the reactant adduct in the vapor-phase protolysis step Ta(OH)$_{2}$I$_{3}$ + H$_{2}$O → Ta(OH)$_{3}$I$_{2}$ + HI (calculated as a singlet) was studied in ωB97M-V//ωB97X-D3(BJ) (remark: not checked against measurements), where its H − H(separated reactants) at 298 K equals -70.2 kJ mol⁻¹.